## reaction Ni(iPr-dad)2* → Ni(iPr-dad)* + iPr-dad* on Ni/Si-terminated NiSi(111) precovered with 2.6 H per nm², 1.54 nm² cell, iPr-dad: 1,4-diisopropyl-1,4-diazabutadiene
harmonic transition-state theory on rev-vdW-DF2 results
remark: this method missed its lab check on clean surfaces' barriers; the layer rearranges into a higher form than its reference, and a lower one may exist; DFT didn't follow the whole path; the saddle is mainly another motion than the bond's breaking; may be too fast, as any rise to the separated fragments isn't counted
log10 of the forward rate constant in s⁻¹ (200 °C): 2.0
log10 of the forward rate constant in s⁻¹ (300 °C): 3.7
log10 of the forward rate constant in s⁻¹ (400 °C): 5.0

## V_O + N near the interface of a-Al₂O₃ on a-InGaZnO₄, in the amorphous InGaZnO₄, 2.4 Å away from interface 1
r²SCAN results
remark: one site in one model; shallow levels aren't counted; includes a wider rearrangement of the stack; a more oxidized form may be more stable
stable charge with the Fermi level at the VBM of amorphous InGaZnO4: 5 e

## (001)-oriented monoclinic P21/c HfO₂ between two Ta-ended TaN(111) electrodes, short-circuited, 8 cation planes thick, clamped to the polar phase's lattice, twofold axis a along the polar phase's long axis, rock-salt TaN strained to fit the film, abrupt single-domain model
RPBE on r²SCAN+rVV10 geometries results
remark: not checked against measurements; an electrode reconstructed in the reference capacitor
energy relative to the same capacitor with a polar film: -10 meV per formula unit
part of the energy relative to the polar capacitor that comes from the two interfaces and the field: 0.65 J/m²

## Zn₂SnO₄ (P₄₁₂₂) doped with 1.5×10^21 cm^-3 Ta on Sn sites (12.5% substitution), neutral dopants on a regular lattice, r2SCAN cell of the dopant-free crystal, SOC off
r²SCAN results
remark: not checked against measurements
Fermi level above the conduction band edge (undoped host with as many electrons in rigid bands): 1.380 eV
density of states at the Fermi level (undoped host with as many electrons in rigid bands): 2.2e+21 per eV per cm³

## α-cristobalite SiO2(101) with 4.9 single silanols per nm², band of the Al-O stretch of OH bonded to Al (one mode per cell) at the reacting site after the step Al-O-H* + HfCl4 → Al-O-HfCl3* + HCl (earlier: AlMe3 monomer binds at O-H and loses Me as CH4, then H2O replaces the grafted group's Me with OH, releasing CH4 (twice)), 1.6 nm² cell
r²SCAN+rVV10 results
remark: such values missed their lab check in r2SCAN+rVV10; the product may have lower forms; less sure, as it couples to atoms that were held
harmonic wavenumber: 821 cm-1
harmonic wavenumber with D in place of H: 802 cm-1

## Si(100)-(2×1) with Cl-saturated dimers (1 Cl on each dimer Si), recoil ejection of SiCl from the surface, kick 50° from the outward normal at a random open azimuth to the group SiCl as a whole, which has 3 Si-Si bonds to the surface and whose Si lies 1.94 Å below the highest atom, 1.18 nm² cell at 0 K, one trajectory after a recoil of 8.587 eV, the departing fragment being the kicked atoms with any ligands that hung on them, less any that have broken away
r²SCAN molecular dynamics results
remark: may be off, as the trajectory didn't conserve energy well
rise of the departing fragment (at 17.38 fs): 0.54 Å
rise of the departing fragment (at 38.41 fs): 1.01 Å
rise of the departing fragment (at 80.35 fs): 1.52 Å
rise of the departing fragment (at 148.12 fs): 2.01 Å
rise of the departing fragment (at 271.34 fs): 2.52 Å
rise of the departing fragment (at 501.87 fs): 3.01 Å

## InGaZnO4 [P2/m], Li on Zn's site next to Li on Zn's site, Ga and Zn ordered in rows, charge -1, spin 1/2, about Cs symmetry, nucleus: O with 2 Ga at 1.86 to 2.12 Å and 2 Zn at 2.03 Å, 2.67 Å from the atom with the most spin
r²SCAN on HSE06 geometries results
remark: in a test radical the isotropic part was over 25% off the all-electron value
isotropic ¹⁷O hyperfine coupling a: -5.47 MHz
axial ¹⁷O hyperfine coupling b (A∥ = a + 2b): -9.09 MHz

## bare (111) surface of cubic bixbyite In₂O₃, surface In atom (bonded to 4 O, and to 2 F of the adsorbate; 1.2 Å below the adsorbate-free surface's top heavy atom) beside reacted F2 (split into 2 × F (on In)), at a coverage of 0.56/nm²
HSE06 ΔSCF on r²SCAN+rVV10 geometries results
remark: its lab check passed, but had no case like this; its calibration, in a metal, may not carry over; other products may be lower
core-level In 3d5/2 binding energy (from the vacuum level of the adsorbate-free surface, calibrated to one measured line): 450.11 eV

## initially bare β-Si3N4(10-10), after adsorbing 9.1 H per nm², removal of one surface atom as NH3(g), 1.32 nm² cell
RPBE//r²SCAN+rVV10 results
remark: not checked against measurements; a rebuilt layer, which a real surface needn't reach; an upper bound
removal energy (at the easiest site found, with any ligands taken from the surface): 5.27 eV

## amorphous In-Ga-Zn oxide (In:Ga:Zn = 5:1:6), H atom (neighbours Zn at 1.60 Å (which has 3 O), In at 1.96 Å (4 O); nearest O at 2.53 and 2.81 Å) at an O vacancy holding one H (charge -1; as H on metal; the missing O was bonded to 3 In and 1 Zn; nearest metals Zn at 1.7 Å, In at 1.9 Å, In at 2.7 Å, Zn at 3.1 Å and In at 3.2 Å)
HSE06 on r²SCAN geometries results
remark: such values missed their lab check, which had only other elements; a learned potential made the glass; metals trap two of the electrons, and in HSE06 such forms are almost never as stable as charge +1
quadrupole coupling C_Q of ²H: 0.083 MHz
field-gradient asymmetry η: 0.07

## O interstitial in an amorphous In-Zn mixed oxide (In:Zn = 2:1 by moles of metal), at a site where it rests at charge 0 as a peroxide ion, with O bonded to Zn at 2.02 Å, In at 2.31 Å, and O bonded to In at 2.12 Å, Zn at 2.15 Å, Zn at 2.16 Å
HISS results
remark: a learned potential made the glass; not checked against measurements, and a related check on crystals missed; a single hole may be bound too weakly; one site in one model; includes a lasting rearrangement of the glass; a lower form of another sort isn't counted
transition level below conduction band (-1/-2): 1.58 eV
transition level above valence band (-1/-2): 1.16 eV

## C₂H₅* → CH₃* + CH₂* on Al/Ru-terminated RuAl(110)
rev-vdW-DF2 results
remark: not checked against measurements
reaction energy (each species adsorbed separately): 0.11 eV

## transition state of the gas-phase protolysis CrO2Cl2 + (CH3)3CNH2 → CrO2((CH3)3CNH)Cl + HCl, on the singlet surface
ωB97X-D3(BJ) results
Cr-Cl distance (breaking bond): 3.25 Å
Cr-Cl Mayer bond order (breaking bond): 0.20
H-N distance (breaking bond): 1.19 Å
H-N Mayer bond order (breaking bond): 0.51
Cr-N distance (forming bond): 1.92 Å
Cr-N Mayer bond order (forming bond): 0.82

## protonolysis reaction SnCl₃F(g) + HF(g) → SnCl₂F₂(g) + HCl(g)
r²SCAN-D4//ωB97X-D3(BJ) results
reaction enthalpy at 298 K: 27.6 kJ/mol

## reaction NiCp(NO)* → Ni(NO)* + (Cp)* on Si-terminated NiSi2(111) precovered with 5.2 I per nm², in-plane cell area 1.15 nm²
harmonic transition-state theory on r²SCAN+rVV10//rev-vdW-DF2 results
remark: the same calculation in rev-vdW-DF2 missed its lab check on clean surfaces' barriers; may be too fast, as any rise to the separated fragments isn't counted
log10 of the reaction probability per collision from the gas (300 °C, if the layer doesn't block it): -3.6

## the reaction HfCpCl* → HfCl* + (Cp)* on Hf/N-terminated HfN(100)
RPBE//rev-vdW-DF2 results
remark: only an estimate, as no saddle converged
activation barrier from the adsorbed reactant: 1.85 eV

## Si DB backed by three C atoms near the interface of SiO₂ with the polar faces of 4H-SiC, interface model 3, 0.6 Å into the 4H-SiC from interface 1, the Si face, (0001), of 4H-SiC against SiO2, total charge -1, reaction: Si-H + H in a bond of the channel → bare Si + H2
r²SCAN results
remark: one path at one site in one model; the bonds that change differ from those named; the same calculation in HSE06 missed its lab check
forward barrier: 1.55 eV
reverse barrier: 0.91 eV
reaction energy (final less initial state): 0.64 eV

## amorphous In-Ga-Zn oxide (In:Ga:Zn = 5:1:3), O atom (neighbours In at 2.08 Å (which has 4 O), In at 2.09 Å (5 O), In at 2.10 Å (6 O); 3.45 Å from the defect) at an O vacancy holding one H (charge 0; as H on metal; the missing O was bonded to 2 In and 2 Zn; nearest metals Zn at 2.0 Å, In at 2.1 Å, In at 2.1 Å, Zn at 3.2 Å and Zn at 3.5 Å)
LAK on r²SCAN geometries results
remark: a learned potential made the glass; it may ionize in a larger cell; this form is never the stable one in HSE06
net s spin on the atom (in its PAW sphere): 0.006 electrons
net p spin on the atom (in its PAW sphere): 0.047 electrons

## Nb_3 on hydroxylated monoclinic HfO₂(-111), terminal OH density 2.3 nm⁻², bridging OH density 2.3 nm⁻²
r²SCAN+rVV10 results
remark: this method missed its lab check; reactions weren't searched for, so a lower one may exist
energy of a form that breaks surface bonds, relative to the lowest intact form: -1.64 eV

## ZrSiO4 [I41/amd], N migration by the vacancy mechanism, path: the lowest for long-range travel, on O's site, paired with a vacancy of O, charge -1
r²SCAN results
remark: a rival form or path lies close; not checked against measurements
lowest principal value of the saddle's elastic dipole less the ground state's orientation average (positive if it expands the crystal): 10.1 eV
middle principal value of the saddle's elastic dipole less the ground state's orientation average (positive if it expands the crystal): 13.0 eV
highest principal value of the saddle's elastic dipole less the ground state's orientation average (positive if it expands the crystal): 20.3 eV

## MgO [Fm-3m], Sc on Mg's site next to a vacancy of Mg, in its lowest form at each charge
HSE results
remark: the supercell may bias an open shell's anisotropy; not checked against measurements
transition level above the valence band top at a hydrostatic volume change of -1.5% (+1/0): 0.384 eV
transition level above the valence band top at a hydrostatic volume change of +1.5% (+1/0): 0.397 eV
transition level above the valence band top at -2% biaxial strain in the (001) plane in the most favourable orientation (+1/0): 0.307 eV
transition level above the valence band top at +2% biaxial strain in the (001) plane in the most favourable orientation (+1/0): 0.339 eV
transition level above the valence band top at -1% strain under uniaxial stress along [110] in the most favourable orientation (+1/0): 0.358 eV
transition level above the valence band top at +1% strain under uniaxial stress along [110] in the most favourable orientation (+1/0): 0.343 eV

## Mg substituting for Al at the Σ5 (310)[001] symmetric tilt grain boundary in RhAl with the CsCl structure, solute on the Al site 1.3 Å away from the interface plane, boundary area of 0.84 nm² per solute atom
r²SCAN results
remark: not checked against measurements
segregation energy from a substitutional site in bulk RhAl (negative if bound): 0.14 eV

## ordered Ga₀.₅Al₀.₅Sb [P-4m2, no. 115], point defect Ni_Al, ordered alloy
r²SCAN+rVV10 results
Bader charge of the Ni atom (defect charge 0): 0.04 e
Bader charge of the Ni atom (defect charge -1): 0.02 e
Bader charge of the Ni atom (defect charge -2): -0.11 e

## Sr in place of Hf at the head-to-tail 90° domain wall on (011) in polar orthorhombic (Pca21) HfO2, a twin that exchanges b and c, by the operation (a,c,b), charge -2, defect at (0, 0, 0) of the non-polar parent's cell, one defect per 74 Å² of wall
LDA on r²SCAN+rVV10 geometries results
remark: not checked against measurements; the periodic cell distorts the wall's potential step; uncorrected for its images' field, which can attract the wall
size of its energy difference between the two domains: 0.000 eV